DFT results

| formula | symmetry | case | experiment | method | remark | vacuum work function [eV] |
|---|---|---|---|---|---|---|
| AuZn2Ga | P4/mmm, #123 | (110)-oriented surface, 7.4-Å-thick slab | - | r²SCAN | doubtful | 4.46 |
| Ni6BSn2 | Fm-3m, #225 | (111)-oriented surface, 8.7-Å-thick slab | - | r2SCAN+rVV10 | - | 4.88 |
| TiPd2In | P63/mmc, #194 | (10-10)-oriented surface, 11.4-Å-thick slab | - | r2SCAN+SOC | - | 4.47 |
| BaMgAg | I4/mmm | (100) surface, 9.4 Å film | - | LDA | doubtful | 2.89 |
| ScRhGe | Pnma, #62 | (010)-oriented surface, 8.2-Å-thick slab | - | HSE | - | 3.98 |
| Cr5Fe3 | Cmmm | (010) surface, 9.9 Å film | - | r²SCAN | doubtful | 4.87 |
| MgLaCuZn | F-43m, #216 | (110)-oriented surface, 4.9-Å-thick slab | - | HSE | - | 2.84 |
| Ca2Bi3 | C2/m, #12 | (010)-oriented surface, 9.0-Å-thick slab | - | GGA-PBEsol | - | 2.16 |
| MgNb2Ir3 | P4/mmm, #123 | (101)-oriented surface, 11.3-Å-thick slab | - | r2SCAN+SOC | - | 4.17 |
| Hf6ZrTi2 | P6/mmm, #191 | (10-10)-oriented surface, 8.4-Å-thick slab | - | HSE | - | 3.28 |
| La6CSb2 | - | thin (111)-oriented layer, approximately 12 Å thick, indexed in the ordered unit cell, with Y on the outermost La sites | - | PBEsol+SOC | - | 3.49 |
| CaMgYZn | P4mm, #99 | (110)-oriented surface, 12.6-Å-thick slab | - | HSE12s | - | 3.16 |
| TiNb2 | I4/mmm, #139 | (101)-oriented surface, 12.4-Å-thick slab | - | GGA-PBEsol | - | 3.66 |
| MgZrSb | P4/nmm | (100) surface, 10.8 Å film | - | r2SCAN+rVV10 | - | 4.00 |
| vanadium(IV) oxide | I4/m, #87 | (100)-oriented surface, 5.0-Å-thick slab | VO2 (P21/c): work function 4.81 eV | SOGGA | - | 5.24 |
| BaPbI | R-3m, #166 | 2D sheet, 1-layer-thick film | - | LDA | doubtful | 4.89 |
| Nb6Mo5Rh | Immm, #71 | (001)-oriented surface, 6.8-Å-thick slab | - | GGA-PBEsol | - | 4.76 |
| Mg2PdSn2 | I41/amd, #141 | (101)-oriented surface, 9.1-Å-thick slab | - | r²SCAN | - | 3.79 |
| La3Cu2Sn2 | Immm, #71 | (100)-oriented surface, 4.4-Å-thick slab | - | r2SCAN+D3(BJ)-ATM | - | 2.85 |
| Sc5TiIn6 | Immm, #71 | (001)-oriented surface, 13.3-Å-thick slab | - | HISS | - | 4.02 |
| SrPtIn | - | thin (001)-oriented layer, approximately 14 Å thick, indexed in the ordered unit cell, with Cu on the outermost Pt sites | - | HSE | - | 3.34 |
| CaNi2Ga | P63/mmc, #194 | (11-20)-oriented surface, 10.2-Å-thick slab | - | LDA | - | 3.68 |
| MnIr2Al4 | R-3m, #166 | (0001)-oriented surface, 13.4-Å-thick slab | - | GGA-PBEsol | - | 4.20 |
| RhPdBi4 | P4/mmm, #123 | (101)-oriented surface, 3.9-Å-thick slab | - | HSE | - | 4.29 |